Simulation summary

- *SiCl2N(CH3)2 → *SiClN(CH3)2 + *Cl on NbSi2(10-12) (Si-terminated): RPBE//rev-vdW-DF2 (remark: not checked against measurements) energy of reaction with all species adsorbed separately -0.16 eV
- hydrogenated amorphous silicon-carbon alloy (a-SiC:H) with 42 at.% H (model composition Si40C44H60), reaction Si-Si + HCl → Si-Cl + H-Si of one molecule with one Si-Si bond, at one 2.49 Å bond picked for a low product, with the attacked Si bonded to 1 H, 2 C and 1 Si, and the leaving Si to 3 C and 1 Si at angles of 98°, 107° and 135° to the bond: r²SCAN on r²SCAN+rVV10 geometries (remark: the same calculation in r2SCAN+rVV10 missed its lab check on reaction energies; the glass is a bond-switching model) reaction energy ΔE referenced to the isolated molecule and the bare glass, negative if favorable -0.68 eV